Simulation summary

Q: What does DFT (PBEsol) give for the band of the O-H stretch of weakly hydrogen-bonded OH bonded to Si (the higher in wavenumber of 2 such; one mode per cell) at the reacting site before the step Hf-O-H* + TiCl4 → Hf-O-TiCl3* + HCl (earlier: HfCl4 binds at O-H and loses Cl as HCl, then H2O replaces the grafted group's Cl with OH, releasing HCl (three times)) on OH-terminated α-cristobalite SiO$_2$(101) with 4.9 single Si-OH groups per nm² (in-plane cell area of 1.6 nm²) (remark: not checked against measurements)?
A: The infrared intensity (per cell, field normal to the surface) is 2.0 km/mol.

Task: estimate the DD-r²SCAN result for Si on Hf's site next to Si on Hf's site in monoclinic HfO2 [P21/c] (net spin 0 μB at charge 0 and 1 μB at charge -1) (remark: one charge is never the lowest (negative U); one vibration describes it poorly; the host also self-traps holes; such values missed their lab check).
Answer: emission width at 0 K (hole capture at charge -1) 0.45 eV